DFT results

formula; system; method; remark; result
hydroxylated monoclinic HfO2(001) surface (7.6 bridging OH/nm²); "surface O atom (bonded to H and 2 Hf; donating an H bond to F; 0.2 Å below the adsorbate-free surface's top heavy atom) beside reacted F2 (split into 2 × F (on Hf)), coverage = 0.95/nm2"; r²SCAN ΔSCF on r²SCAN+rVV10 geometries; "its lab check passed, but had no case like this; other products may be lower"; "O 1s BE (vs. E_vac of the adsorbate-free surface, one-point calibration to experiment) 536.72 eV; O 1s binding energy shift relative to the substrate peak 1.42 eV; ΔBE_initial(O 1s) vs. substrate peak 0.46 eV; final-state component of the O 1s CLS (referenced to the substrate line) 0.96 eV"
α-cristobalite SiO2(101) surface with 4.9 single silanol groups per nm²; "surface O atom (bonded to Si, and to Sr of the adsorbate; 0.3 Å below the adsorbate-free surface's top heavy atom) beside reacted Sr(C5Me5)2 (split into C10H15Sr (on O) and C10H16 (with H from the slab, with no bond to the surface)), coverage = 0.61/nm2"; PBEsol ΔSCF on r²SCAN+rVV10 geometries; "its lab check passed, but had no case like this; other products may be lower"; "O 1s BE (vs. E_vac of the adsorbate-free surface, one-point calibration to experiment) 535.16 eV; O 1s binding energy shift relative to the substrate peak -2.79 eV"